| Formula | Space group | Case | Method | Calculated min. direct gap [eV] |
|---|---|---|---|---|
| MgCd2ZnTe4 | R3m | - | r2SCAN | 1.452 |
| AlGa2InO6 | R-3 | under an applied pressure of 5 GPa | HSE06 | 4.800 |